Q: What does r2SCAN+U give for rhombohedral Fe2GaVO6 (R3, No. 146)?
A: The atomic volume is 10.1 Å3/atom.

Q: What does r2SCAN give for Sn4Si (P2/m)?
A: The heat of formation is 0.06 eV/atom.

Q: What does PET-MAD, harmonic, on a structure that the potential relaxed and DFT didn't give for orthorhombic Ca2Sc2O5 (Cmcm, No. 63)?
A: The lowest zone-center optical phonon frequency (MLIP, imaginary shown as negative) is 69 cm^-1, the highest zone-centre mode wavenumber from an ML force field neglecting LO/TO splitting is 666 cm^-1, the lowest phonon frequency at cell-doubling wavevectors from a machine-learning potential (negative if imaginary) is 44 cm^-1, the most negative phonon frequency (MLIP, 0 if no imaginary modes) is 0 cm^-1, the highest phonon frequency from a machine-learned interatomic potential is 677 cm^-1 and the ⟨ω_ph⟩ (ML potential) is 333 cm^-1.

Task: estimate the r2SCAN result for orthorhombic LiNbVMoB6 (Pnma, No. 62).
Answer: rigidity modulus 202 GPa and Young's modulus 478 GPa

Task: estimate the r2SCAN+U+rVV10 result for AuCr2SbO4 (P3).
Answer: site magnetic moment (max.) 2.40 Bohr magnetons, abs(P(E_F)) 0.00 % and magnetic energy difference ΔE = E_other − E_FM (lowest-energy other order) -56 meV per magnetic atom

Task: estimate the r2SCAN result for triclinic Ra4Bi2O9 (P-1, No. 2).
Answer: ρ 8.68 g/cc, formation energy with respect to competing phases -15 meV per atom and atomization energy per atom 4.43 eV/atom

Q: What does diffusion Monte Carlo on cohesion (with LDA's fixed nodes, against r2SCAN) give for monoclinic Cs7(CN)Br6 (Cm, No. 8)?
A: The DMC correction to the cohesive energy is 0.11 eV/atom.

Task: estimate the r2SCAN result for monoclinic Ba2La2NbAs5 (P2_1/m, No. 11).
Answer: ρ 5.44 g/cc, formation energy with respect to competing phases 40 meV per atom and atomization energy per atom 4.65 eV/atom

Task: estimate the r2SCAN+rVV10 result for Y(OH)2Cl (P21/m).
Answer: atomic volume 11.6 Å3/atom

Task: estimate the r2SCAN result for orthorhombic BaV2Sb2 (Pmm2, No. 25).
Answer: atomic volume 26.9 Å3/atom

Task: estimate the r2SCAN result for cubic LiFe4N4 (P-43m, No. 215).
Answer: net spin moment 0.00 μ_B/atom

Q: What does r2SCAN give for fergusonite LuNbO4?
A: The bulk modulus B_0 is 162 GPa.

Task: estimate the r2SCAN result for tetragonal ZrTa2Zn (P4/mmm, No. 123).
Answer: net spin moment 0.00 μ_B/atom

Q: What does r2SCAN give for Sr5Sn2Ge (Ima2)?
A: The net spin moment is 0.00 μ_B/atom.

Task: estimate the r2SCAN result for BeAl36F37 (P3) (no spin).
Answer: heat of formation -2.54 eV/atom

Q: What does r2SCAN+U give for orthorhombic MnIr2O5 (Pmn2_1, No. 31)?
A: The net spin moment is 0.00 μ_B/atom.

Task: estimate the r2SCAN+rVV10 result for monoclinic ZrNb2O7 (C2/c, No. 15).
Answer: net spin moment 0.00 μ_B/atom

Task: estimate the r2SCAN result for LiMn2SbN (P4/mmm).
Answer: heat of formation -0.51 eV/atom

Task: estimate the r2SCAN result for cubic FePdAl2 (Pm-3m, No. 221).
Answer: rigidity modulus 88 GPa and Young's modulus 211 GPa

Task: estimate the r2SCAN result for Sc3Pt3Si2 (Cmcm).
Answer: bulk modulus B_0 144 GPa

Q: What does r2SCAN give for hexagonal LaN (P6_3/mmc, No. 194)?
A: The net spin moment is 0.00 μ_B/atom.

Q: What does r2SCAN give for tetragonal RuSiO4 (I4_1md, No. 109)?
A: The largest altermagnetic band splitting is 0.53 eV, the avg. altermagnetic splitting ΔE_avg is 0.112 eV and the energy of the lowest non-altermagnetic order relative to the lowest altermagnetic order is 28.1 meV per magnetic atom.

Q: What does r2SCAN+rVV10 give for triclinic ordered Mg0.5Cd0.5As4 (P-1, No. 2)?
A: The computed minimum direct energy gap is 0.32 eV.

Task: estimate the r2SCAN result for a tetragonal Mn2B(101) slab (I4/mcm, No. 140).
Answer: surface energy per unit area 2.35 J m-2